| Compound | Space group | Method | Remark | Formation energy referenced to the R-3m phases of GdTlS$_2$ and GdRbS$_2$ [meV atom⁻¹] |
|---|---|---|---|---|
| Gd$_3$Rb$_2$TlS$_6$ | C2/m | PBEsol+U+SOC | doubtful: it includes the strain energy of another functional's geometry | -3.066 |